Simulation summary

Compound, Case, Method, Remark, Result
gaseous Ir(NH2), name: amidoiridium, PBE0-D3(BJ)//ωB97X-D3(BJ), not checked against measurements, adiabatic IE 7.97 eV; VEA 0.79 eV; adiabatic electron affinity 0.92 eV; VDE of the anion 1.09 eV
gaseous WCl5(OH2), name: aquapentachlorotungsten, PBE0-D3(BJ)//ωB97X-D3(BJ), not checked against measurements; a structure keeps a stray imaginary mode, adiabatic IE 8.13 eV
gaseous AlCl2(NEtMe), name: dichloro(ethylmethylamido)aluminium, PBE0-D3(BJ)//ωB97X-D3(BJ), not checked against measurements, adiabatic IE 8.11 eV; adiabatic electron affinity 0.80 eV; VDE of the anion 1.89 eV
gaseous BFCl, name: chlorofluoroboron, B2GP-PLYP-D3(BJ)//ωB97X-D3(BJ), -, adiabatic IE 7.84 eV
gaseous PHCl2, name: dichlorophosphine, PBE0-D3(BJ)//ωB97X-D3(BJ), not checked against measurements, adiabatic IE 9.48 eV; adiabatic electron affinity 1.39 eV; VDE of the anion 3.78 eV
gaseous TaCl2(OtBu), name: (tert-butoxo)dichlorotantalum, ωB97M-V//ωB97X-D3(BJ), not checked against measurements; spin-contaminated, adiabatic IE 6.75 eV
gaseous GaCl2(OiPr), name: dichloro(isopropoxo)gallium, PBE0-D3(BJ)//ωB97X-D3(BJ), not checked against measurements; the ion is at best metastable, adiabatic IE 9.48 eV
gaseous IrH3, name: iridium trihydride, PBE0-D3(BJ)//ωB97X-D3(BJ), not checked against measurements, adiabatic IE 8.86 eV; VEA 0.44 eV; adiabatic electron affinity 0.85 eV; VDE of the anion 2.19 eV